r²SCAN run on Na2Mg2F7 [Fd-3m] finished: size of the Mg NMR quadrupolar coupling C_Q = 3.17 MHz, highest ν_NQR(Mg) = 0.951 MHz
r2SCAN+U run on KGdCu2F8 [I422] finished: magnetic moment per atom = 0.00 μ_B/atom
r²SCAN run on Pd2V3 [I4/mmm, No. 139] finished: free-carrier plasma frequency = 3.37 eV, r.m.s. Fermi speed = 2.82 ×10⁵ m/s, product of resistivity and mean free path = 14.0 ×10⁻¹⁶ Ω m², ħω_p,min = 2.12 eV, plasma frequency along the direction where it is highest = 3.85 eV, ρλ product along the best axis = 10.9 ×10⁻¹⁶ Ω m²
r2SCAN+rVV10 run on C24H24Cl2CuN8O10 [P-1, No. 2] finished: ΔH_f = -0.09 eV atom⁻¹